First-principles data

- CCHCHC adsorbed on Ir(100): rev-vdW-DF2 total net Bader charge summed over the adsorbate atoms -0.68 e, adsorption-induced work function change at a coverage of one adsorbate per 1.19 nm² -0.60 eV, highest adsorbate normal-mode frequency (harmonic approximation) 3084 cm-1